First-principles data

Q: What does HSE06 at r²SCAN's lattice give for the V_{Si}–C_{Si} pair in 4H-carborundum (4H structure, net charge -1, Cs-symmetric geometry) (remark: the ground state's spin is unsure)?
A: The bond length C-C (the shortest at the defect) is 1.574 Å.

Task: estimate the r²SCAN+rVV10 result for a C atom (in a molecule with no bond to the surface; bonded to 2 C and N) of intact adsorbed aniline on amorphous SiO2 with 4.1 OH per nm² (coverage 0.69 per nm²) (remark: one small patch, and a learned potential made the glass; the surface is metastable, as it has a lower form).
Answer: bond length C-C 1.39 Å, bond length C-N 1.41 Å and height above the adsorbate-free surface's top heavy atom -1.0 Å